First-principles data

crystal, symmetry, method, result
La4CN, P2/m, r²SCAN+rVV10, stiffness coefficient c44 2.6 GPa; stiffness coefficient c55 4.0 GPa; stiffness coefficient c66 30.4 GPa; stiffness coefficient c15 -1.3 GPa; stiffness coefficient c25 -2.9 GPa; stiffness coefficient c35 -1.4 GPa
La2B4O9, P-1, DFT-r2SCAN, stiffness coefficient c11 283 GPa; stiffness coefficient c12 78.6 GPa; stiffness coefficient c13 91.5 GPa; stiffness coefficient c22 223 GPa; stiffness coefficient c23 105 GPa; stiffness coefficient c33 261 GPa
Sc4PdGa3, Pmm2, DFT-r2SCAN, stiffness coefficient c44 62.6 GPa; stiffness coefficient c55 30.0 GPa; stiffness coefficient c66 88.6 GPa
BiPtSbO6, P-31c, DFT-r2SCAN, stiffness coefficient c11 279 GPa; stiffness coefficient c12 141 GPa; stiffness coefficient c13 113 GPa; stiffness coefficient c33 165 GPa; stiffness coefficient c44 74.7 GPa; stiffness coefficient c15 13.7 GPa
Ba2InSn3, Cm, DFT-r2SCAN, stiffness coefficient c46 -4.7 GPa
CaAgSbTe3, P21/m, r²SCAN+rVV10, stiffness coefficient c44 12.6 GPa; stiffness coefficient c55 15.8 GPa; stiffness coefficient c66 31.0 GPa; stiffness coefficient c15 -3.1 GPa; stiffness coefficient c25 -1.0 GPa; stiffness coefficient c35 -3.3 GPa
Ba3Zn2Al4, C2/m, DFT-r2SCAN, stiffness coefficient c11 60.0 GPa; stiffness coefficient c12 21.1 GPa; stiffness coefficient c13 23.1 GPa; stiffness coefficient c22 82.1 GPa; stiffness coefficient c23 10.9 GPa; stiffness coefficient c33 70.4 GPa
Sr2InRhO6, P21/c, DFT-r2SCAN, stiffness coefficient c44 67.3 GPa; stiffness coefficient c55 66.9 GPa; stiffness coefficient c66 71.6 GPa; stiffness coefficient c15 -6.0 GPa; stiffness coefficient c25 3.5 GPa; stiffness coefficient c35 -0.8 GPa
Ba2ZnF6, P21/c, DFT-r2SCAN, stiffness coefficient c44 23.6 GPa; stiffness coefficient c55 18.4 GPa; stiffness coefficient c66 24.7 GPa; stiffness coefficient c15 3.6 GPa; stiffness coefficient c25 -2.0 GPa; stiffness coefficient c35 11.1 GPa
RbC8, Fddd, DFT-r2SCAN, stiffness coefficient c44 4.9 GPa; stiffness coefficient c55 4.1 GPa; stiffness coefficient c66 271 GPa
B-type erbium oxyorthosilicate, -, DFT-r2SCAN, stiffness coefficient c46 15.0 GPa
Sr3Au2Si4, C2/m, DFT-r2SCAN, stiffness coefficient c11 104 GPa; stiffness coefficient c12 46.6 GPa; stiffness coefficient c13 43.1 GPa; stiffness coefficient c22 125 GPa; stiffness coefficient c23 52.6 GPa; stiffness coefficient c33 118 GPa
SrNbF7, P21/m, DFT-r2SCAN, stiffness coefficient c46 -4.6 GPa
YSc2In9, P4/mmm, DFT-r2SCAN, stiffness coefficient c11 101 GPa; stiffness coefficient c12 44.4 GPa; stiffness coefficient c13 43.5 GPa; stiffness coefficient c33 101 GPa; stiffness coefficient c44 24.2 GPa; stiffness coefficient c66 24.3 GPa
NiPt3Ge4, Pm, DFT-r2SCAN, stiffness coefficient c11 235 GPa; stiffness coefficient c12 134 GPa; stiffness coefficient c13 125 GPa; stiffness coefficient c22 220 GPa; stiffness coefficient c23 113 GPa; stiffness coefficient c33 212 GPa
TiWB2, Pmc21, DFT-r2SCAN, stiffness coefficient c11 616 GPa; stiffness coefficient c12 120 GPa; stiffness coefficient c13 166 GPa; stiffness coefficient c22 595 GPa; stiffness coefficient c23 149 GPa; stiffness coefficient c33 567 GPa
BaPtTe, P-6m2, r²SCAN+rVV10, stiffness coefficient c11 131 GPa; stiffness coefficient c12 79.0 GPa; stiffness coefficient c13 31.5 GPa; stiffness coefficient c33 85.9 GPa; stiffness coefficient c44 29.7 GPa
ordered CaTe0.8Se0.2, Immm, r²SCAN+rVV10, stiffness coefficient c11 80.4 GPa; stiffness coefficient c12 15.0 GPa; stiffness coefficient c13 35.3 GPa; stiffness coefficient c22 99.5 GPa; stiffness coefficient c23 15.0 GPa; stiffness coefficient c33 80.4 GPa
V4Mn3Ga, Pmmm, DFT-r2SCAN, stiffness coefficient c11 161 GPa; stiffness coefficient c12 63.5 GPa; stiffness coefficient c13 48.9 GPa; stiffness coefficient c22 222 GPa; stiffness coefficient c23 22.8 GPa; stiffness coefficient c33 220 GPa
SbAs2, C2/m, r²SCAN+rVV10, stiffness coefficient c46 4.3 GPa
Ba5Zn, C2/m, DFT-r2SCAN, stiffness coefficient c46 -2.0 GPa
B2 rhodium aluminide, Pm-3m, DFT-r2SCAN, stiffness coefficient c11 363 GPa; stiffness coefficient c12 142 GPa; stiffness coefficient c44 123 GPa
KLiMn2Si4O12, C2/m, r²SCAN+U, stiffness coefficient c44 11.7 GPa; stiffness coefficient c55 4.0 GPa; stiffness coefficient c66 78.3 GPa; stiffness coefficient c15 -0.5 GPa; stiffness coefficient c25 -0.2 GPa; stiffness coefficient c35 0.1 GPa
Mn3RhSe6, R3, DFT-r2SCAN, stiffness coefficient c15 4.0 GPa